near-interface Ga vacancy in a pseudomorphic Al0.5Ga0.5N/GaN(0001) heterostructure (1.6 Å into the GaN from interface 2, the N face, (000-1), of GaN against Al0.5Ga0.5N, at a site bonded to 4 N) was studied in HSE06 (remark: one site in one model; this method missed its lab check), where its (-1/-2) charge transition level above the VBM of Al0.5Ga0.5N equals 2.08 eV, its trap level (-1/-2) below EC of Al0.5Ga0.5N equals 2.07 eV, its (-2/-3) charge transition level above the VBM of GaN equals 2.23 eV, its trap level (-2/-3) below EC of GaN equals 0.98 eV, its (-2/-3) charge transition level above the VBM of Al0.5Ga0.5N equals 2.54 eV and its trap level (-2/-3) below EC of Al0.5Ga0.5N equals 1.60 eV.